the gas-phase reaction ZnClBr → ZnCl + Br
functional: PBE0-D3(BJ)
Zn-Br bond length to the leaving ligand in the reactant: 2.198 Å
total Wiberg-Mayer bond order to the leaving ligand: 0.56
inverse compliance constant of the breaking bond: 234 N/m
q_Bader(leaving ligand) in the reactant: -0.48 e
non-ZPE-corrected dissociation energy to fragments in their unrelaxed geometries: 390 kJ/mol